DFT results

1. amorphous Al₂O₃ surface with F at an areal density of 7.2 atoms/nm², surface F atom (bonded to Al, and to In of the adsorbate; 0.7 Å below the adsorbate-free surface's top heavy atom) beside intact adsorbed InMe3, surface concentration Γ = 0.90 nm⁻²: r2SCAN on r2SCAN+rVV10 geometries (remark: one small patch, and a learned potential made the glass; the surface is metastable, as it has a lower form; at best metastable, as a reacted form is lower; a bond of the surface opens) F Bader charge (ground state) -0.84 e, Bader charge on core-ionised F, counting the hole's positive charge -0.05 e
2. low quartz (SiO₂), substitutional F on the O site neighboring substitutional F on the O site, charge 0, atom: F with 1 Si at 1.58 Å, part of the defect: r2SCAN net Bader charge on F in the ground state -0.85 e